Crystal  Symmetry  Case  Method  Remark  Result
SnS (tin(II) sulfide)  P21/m  +3% biaxial strain in the (010) plane, other dimensions held  r2SCAN  -  strain energy per atom 5.584 meV per atom; half-trace of the in-plane stress tensor (compression negative) 1.138 GPa
intermetallic Sc2MnAg  P4/mmm  -  r2SCAN  doubtful: it includes the strain energy of another functional's geometry  ΔHf -0.09 eV atom⁻¹